Computed values

DD-PBE0 on HSE06 geometries run on monoclinic ZrO2 (P21/c), N on O's site next to a vacancy of O, charge 0, spin 1/2, on the O site with 4 Zr at a mean 2.21 Å and the O site with 3 Zr at a mean 2.09 Å, about C1 symmetry, nucleus: Zr with 5 O at 2.09 to 2.18 Å and 1 N at 2.12 Å, 4.14 Å from the atom with the most spin (remark: hardly checked against measurements for such a metal; much of the isotropic part may be the PAW potential's error; the isotropic part is numerically unsure by about 3 MHz; the orbital term is left out, and may be large; the isotropic part lacks core polarization) finished: isotropic ⁹¹Zr hyperfine coupling a = -30.4 MHz